Calculated properties

K3Ac3PaS8 [R-3m] / r2SCAN+rVV10 / E<sub>f</sub> -2.1 eV per atom
CoOs2F12 [P-1] / r2SCAN+U+rVV10 / E<sub>f</sub> -2.1 eV per atom
LiTlO (lithium thallium oxide) [R-3m, #166] / r2SCAN+rVV10 / E<sub>f</sub> -1.3 eV per atom
Li-Hg-Bi compound LiHgBi [F-43m, #216] / r2SCAN+rVV10 / E<sub>f</sub> -0.3 eV per atom
CsMn<sub>2</sub>PdBr<sub>8</sub> (cesium manganese palladium bromide) [P-1, #2] / r2SCAN+U+rVV10 / E<sub>f</sub> -1.0 eV per atom
ZnInF5·7H2O [P-1] / r2SCAN+rVV10 / E<sub>f</sub> -1.5 eV per atom
Ru-Zn-Al compound Ru<sub>3</sub>ZnAl<sub>4</sub> [P4/mmm, #123] / r2SCAN / E<sub>f</sub> -0.6 eV per atom
K<sub>3</sub>Cd<sub>2</sub>Cl<sub>7</sub> (potassium cadmium chloride) [I4/mmm, #139] / r2SCAN+rVV10 / E<sub>f</sub> -1.9 eV per atom
double perovskite Ca<sub>2</sub>LaNbO<sub>6</sub> / r2SCAN / E<sub>f</sub> -3.3 eV per atom
monoclinic AgMnF₅ [C2/c] / r2SCAN+U / E<sub>f</sub> -2.2 eV per atom
Na<sub>2</sub>Cr<sub>2</sub>TaSe<sub>6</sub> (sodium chromium tantalum selenide) [C2/m, #12] / r2SCAN / E<sub>f</sub> -1.0 eV per atom
CoIr5Al4 [P4/mmm] / r2SCAN / E<sub>f</sub> -0.8 eV per atom